triclinic C10H4ClMnO4S (space group P-1)
functional: r2SCAN+rVV10
mean Bader charge (Mn): 1.08 e
mean Bader charge (H): 0.08 e
mean Bader charge (C): 0.39 e
mean Bader charge (O): -1.19 e
mean Bader charge (S): -0.28 e
mean Bader charge (Cl): -0.26 e

triclinic Hf2ON2 (space group P1)
functional: r2SCAN meta-GGA
mean Bader charge (Hf): 2.51 e
mean Bader charge (O): -1.43 e
mean Bader charge (N): -1.80 e

tetragonal Sr2IrPd3Ge4 (space group P-4m2)
functional: r2SCAN meta-GGA
mean Bader charge (Sr): 1.41 e
mean Bader charge (Ir): -0.90 e
mean Bader charge (Pd): -0.70 e
mean Bader charge (Ge): 0.05 e

monoclinic La4N2S3 (space group C2/m)
functional: r2SCAN+rVV10
mean Bader charge (La): 1.88 e
mean Bader charge (N): -1.70 e
mean Bader charge (S): -1.37 e

monoclinic Sc4GaAsSe2 (space group P2/m)
functional: r2SCAN meta-GGA
mean Bader charge (Sc): 1.60 e
mean Bader charge (Ga): -1.76 e
mean Bader charge (As): -1.79 e
mean Bader charge (Se): -1.43 e

CoRhPd4 (space group C2/m)
functional: r2SCAN meta-GGA
mean Bader charge (Co): 0.44 e
mean Bader charge (Rh): 0.09 e
mean Bader charge (Pd): -0.13 e

cubic Cs2LiBiF6 (space group Fm-3m)
functional: r2SCAN meta-GGA
mean Bader charge (Cs): 0.91 e
mean Bader charge (Li): 0.93 e
mean Bader charge (Bi): 2.18 e
mean Bader charge (F): -0.82 e

Co3Sn7 (space group Im-3m)
functional: r2SCAN meta-GGA
mean Bader charge (Co): -0.49 e
mean Bader charge (Sn): 0.21 e

monoclinic BaCdP4O12 (space group P2_1/c)
functional: r2SCAN meta-GGA
mean Bader charge (Ba): 1.72 e
mean Bader charge (Cd): 1.50 e
mean Bader charge (P): 3.88 e
mean Bader charge (O): -1.56 e

orthorhombic Li3MoO4 (space group Pmmn)
functional: r2SCAN+U
mean Bader charge (Li): 0.90 e
mean Bader charge (Mo): 2.55 e
mean Bader charge (O): -1.31 e

ScAgZn (space group P63/mmc)
functional: r2SCAN meta-GGA
mean Bader charge (Sc): 1.53 e
mean Bader charge (Ag): -1.11 e
mean Bader charge (Zn): -0.42 e

orthorhombic TaW3Mo4 (space group Immm)
functional: r2SCAN meta-GGA
mean Bader charge (Ta): 0.68 e
mean Bader charge (W): -0.23 e
mean Bader charge (Mo): 0.00 e